{"formula": "NaGaGe", "sg": "P63/mmc", "xc": "DFT (PBEsol)", "remark": "doubtful", "hole mass (harmonic mean over directions) [m_e]": 0.316}
{"formula": "Cu₂Ga₂STe₃", "sg": "C2", "case": "+3.6% [100]/[010] shear strain", "xc": "PET-OMat-S+D3(BJ) (machine-learned potential)", "remark": "without LO-TO splitting", "highest zone-center phonon frequency [cm-1]": 308}